At the DD-PBE0 on HSE06 geometries level, a Ca dopant on a Ga site next to an In dopant on a Ga site in β-Ga2O3 (charge 0, spin 1/2, on the Ga site with 6 O at a mean 2.00 Å and the Ga site with 6 O at a mean 2.00 Å, about C1 symmetry, nucleus: Ga with 6 O at 1.93 to 2.06 Å, 2.06 Å from the atom with the most spin) shows a ⁶⁹Ga quadrupolar coupling constant CQ of 16.6 MHz and a spin density integrated over the atom's Voronoi cell of -0.005 electrons.

At the PBEsol on HSE06 geometries level, a Li dopant on a Ga site next to a Si dopant on a Ga site in wurtzite GaN (charge +1, spin 1, about C1 symmetry, nucleus: Ga with 4 N at 1.92 to 1.98 Å, 1.94 Å from the atom with the most spin) shows a ⁶⁹Ga quadrupolar coupling constant CQ of -14.0 MHz and a spin density integrated over the atom's Voronoi cell of -0.001 electrons.